First-principles data

DFT-PBE gives ordered Ge0.5Si0.5O2 (C2, #5) ((001) plane strained biaxially by +1.5%, remaining dimensions unchanged) an elastic strain energy of 1.042 meV atom⁻¹ and a mean biaxial stress (tension positive) of 1.028 GPa.
DFT-PBE predicts that In3GaO6 (R3) (+2.4% biaxial strain in the (0001) plane, other dimensions held) (remark: doubtful) has an elastic strain energy of 17.35 meV atom⁻¹.
MACE-MPA-0 (machine-learned potential) predicts that orthorhombic zinc germanium nitride ((001) plane strained biaxially by +1.5%) has an elastic strain energy of 6.279 meV atom⁻¹ and a mean biaxial stress (tension positive) of 5.502 GPa.
DFT-PBE predicts that FeCoAl2As2 (R-3m) (+2% biaxial strain in the (11-20) plane, other dimensions held) (remark: doubtful) has an elastic strain energy of 10.02 meV atom⁻¹.
PET-OMAD-S (machine-learned potential) predicts that In4AlGaAs4Sb2 (P3m1) (-2.4% uniaxial strain along [1-100], other dimensions held) has an elastic strain energy of 4.874 meV atom⁻¹ and a longitudinal stress in uniaxial tension (+) or compression (−) of -2.312 GPa.
PET-OMAD-S (machine-learned potential) gives ordered Sn0.25Si1.25Ge0.5C (P3m1, #156) ((10-10) plane strained biaxially by +1%) an elastic strain energy of 2.223 meV atom⁻¹ and a mean biaxial stress (tension positive) of 2.399 GPa.
DFT (LDA) gives Al3InN4 (Pm-3m) (-3% uniaxial strain along [110]) an elastic strain energy of 13.02 meV atom⁻¹ and a longitudinal stress in uniaxial tension (+) or compression (−) of -15.00 GPa.
PET-OMat-S (machine-learned potential) predicts that HgPb4Pd (I422, #97) (+1% uniaxial strain parallel to [001]) has an elastic strain energy of 0.725 meV atom⁻¹ and a longitudinal stress in uniaxial tension (+) or compression (−) of 0.818 GPa.
PET-OMat-S (machine-learned potential) gives Ba3HfO9Sn2 (P4/mmm, #123) ((001) plane strained biaxially by -2%) an elastic strain energy of 11.74 meV atom⁻¹ and a mean biaxial stress (tension positive) of -6.633 GPa.
DFT (r2SCAN) predicts that BeSiZr (P6_3/mmc, #194) ((10-10) plane strained biaxially by -0.75%) has an elastic strain energy of 1.567 meV atom⁻¹ and a mean biaxial stress (tension positive) of -2.398 GPa.
MACE-MPA-0 (machine-learned potential) gives Ag2Sn2SrZr (R3m, #160) ((0001) plane strained biaxially by -1.6%) an elastic strain energy of 4.213 meV atom⁻¹ and a mean biaxial stress (tension positive) of -1.639 GPa.
MACE-MPA-0 (machine-learned potential) gives ordered Ga1.5Al0.5O3 (R3, #146) ((0001) plane strained biaxially by +3%, remaining dimensions unchanged) an elastic strain energy of 27.02 meV atom⁻¹ and a mean biaxial stress (tension positive) of 13.91 GPa.
PET-OMAD-S (machine-learned potential) gives trigonal tellurium ((10-10) plane strained biaxially by -0.75%) an elastic strain energy of 0.400 meV atom⁻¹ and a mean biaxial stress (tension positive) of -0.240 GPa.
PET-OMat-S (machine-learned potential) predicts that Fe4Co (Fmmm) (+2.25% shear strain between [100] and [010]) has an elastic strain energy of 1.933 meV atom⁻¹ and a shear component of the stress tensor of 2.379 GPa.
SevenNet-0 (machine-learned potential) predicts that AgBi2Cu2Ni3 (Pmm2, #25) (-0.8% uniaxial strain parallel to [010]) (remark: doubtful: it relaxed to a cell whose proportions differ from the given one's by over 8%) has an elastic strain energy of 0.126 meV atom⁻¹ and a longitudinal stress in uniaxial tension (+) or compression (−) of -0.299 GPa.
MACE-MPA-0 (machine-learned potential) predicts that rock-salt SnSb (Fm-3m) (+1% uniaxial strain along [001], other dimensions held) has an elastic strain energy of 1.053 meV atom⁻¹ and a longitudinal stress in uniaxial tension (+) or compression (−) of 1.127 GPa.